Computed values

Calculations on Mg2Ge2BiSb3 [C2] with HSE yield a computed energy band gap of 0.60 eV.
With mTASK, we obtain for Cd5OSe4 [I-4m2] an electron band mass of 0.15 mₑ.
With GGA-PBEsol, we obtain for Ba4NiAgO8 [Cmmm] (+1% uniaxial strain along [100]) a net magnetic moment μ of 0.05 Bohr magnetons per atom.
With r2SCAN+D3(BJ), we obtain for SeO2 [P4_2/mbc] ([110], [001] shear strain component = +2.25%) a strong-absorption onset (α = 10 μm⁻¹) of 4.396 eV, a reflectivity at 589 nm of 13.26 %, a n(589 nm) of 2.145, an imaginary refractive index (589 nm) of 0.000, a n(193 nm) of 1.953 and an imaginary refractive index (193 nm) of 1.233. Experiment gives unstrained SeO2 (P42/mbc) a refractive index of 1.76 (at 589 nm).
With r2SCAN+SOC, we obtain for In2PbC [P6_3/mmc] a computed energy band gap of 0.00 eV.
With r²SCAN, we obtain for Al4InGaN2 [P-6m2] a computed energy band gap of 0.00 eV.
Calculations on HfPd8 [I4/mmm] (+3% [001] uniaxial strain) with WC yield a computed energy band gap of 0.00 eV.
Calculations on V5NiSi2 [P-4m2] with LDA yield a density of states N(E) averaged over approximately EF ± 0.2 eV of 1.098 states/eV per atom.
With LDA, we obtain for Hf3SnSi [Cmmm] (remark: doubtful) a density of states N(E) averaged over approximately EF ± 0.2 eV of 0.738 states/eV per atom.
Calculations on MgZn3Se2Te2 [P3m1] with B3LYP yield a computed lowest direct bandgap of 1.961 eV.
With PET-MAD-S 1.6 (machine-learned potential), we obtain for Ag3AlB8 [P6/mmm] a lowest zone-centre optic mode frequency (negative when imaginary) of -72.34 cm^-1.
With WC, we obtain for beta-CsPbBr3 (ε = -3% along [100], all other strain components zero) a computed energy band gap of 1.79 eV.
With OFR2, we obtain for fcc Ta a computed energy band gap of 0.00 eV. Measurements on Ta (Im-3m) find a band gap of 0 eV (a metal, no gap).
With r²SCAN, we obtain for TiSiO4 [Cmmm] (lattice parameters set to GeSiO4 values) a lowest zone-centre optic mode frequency (negative when imaginary) of 118.2 cm^-1, an average electronic part of the relative permittivity of 5.039 and a static refractive index n(0) averaged over directions of 2.245.
With GGA-PBEsol, we obtain for RbLi3In4H4 [Pm] (remark: doubtful: the gap is so narrow that the bands may be inverted) an electron band mass of 0.04 mₑ.
Calculations on Ba2IrPtSe6 [Fm-3m] (P = 2 GPa) with GGA-PBEsol yield a density of states N(E) averaged over approximately EF ± 0.2 eV of 1.044 states/eV per atom.
Calculations on Ca2TiSe4 [Cmmm] with r²SCAN yield a ΔEf of -1.81 eV per atom.
Calculations on TiAsSe4 [P2/m] with rev-vdW-DF2 yield a computed energy band gap of 0.00 eV.
With DD-r2SCANH, we obtain for C3F6 [P-1] (P = 2 GPa) a computed lowest direct bandgap of 9.748 eV.
Calculations on Sr2Mo2NO5 [P4/mmm] with GGA-PBEsol yield a lowest zone-centre optic mode frequency (negative when imaginary) of 84.11 cm^-1.
Calculations on WPd3Cu2 [P4/mmm] (+1% (001) biaxial strain) with HSE yield a density of states N(E) averaged over approximately EF ± 0.2 eV of 0.398 states/eV per atom.
Calculations on W2Pd2AgAu [Imma] with GGA-PBEsol yield an atomic volume of 15.6 Å3/atom.
Calculations on La4SnPbO10 [P2/m] (+3% [010] uniaxial strain) with PET-OMat-S (machine-learned potential) yield a strain-induced change in total energy of 7.805 meV per atom and a uniaxial normal stress (compression negative) of 5.972 GPa.
Calculations on Cr3In [Pm-3n] with LAK yield a density of states N(E) averaged over approximately EF ± 0.2 eV of 0.912 states/eV per atom.
With MACE-MPA-0 (machine-learned potential), we obtain for Fe4Ni2GaGe [P-4m2] a B0 of 172 GPa.
Calculations on CaPb4Te2Se3 [Cm] with r²SCAN yield a computed energy band gap of 1.27 eV.
With LDA, we obtain for CuHf2Sb3 [P-4m2] a computed energy band gap of 0.00 eV.
Calculations on Zr2TaS5Te [Cm] ((001)-plane biaxial strain: +1%, cell clamped out of plane) with rVV10 yield a computed energy band gap of 0.00 eV.
Calculations on dreyerite (BiVO4) with WC yield a computed lowest direct bandgap of 2.474 eV.
With GGA-PBEsol, we obtain for InAl2GaAs2Sb2 [Cm] a ΔEf of -0.18 eV per atom.
Calculations on CoNiCu3Al5 [P4mm] with GGA-PBEsol yield a unit cell dimension a of 2.899 Å, a cell length c of 14.63 Å, a crystal density of 5.986 g/cm³ and an average distance from each atom to its closest neighbor of 2.498 Å.
With PBE0, we obtain for CO2 [P4_2/mnm] (remark: doubtful: it includes the strain energy of another functional's geometry) an energy difference ΔE with respect to the Cc phase of 1127 meV per atom.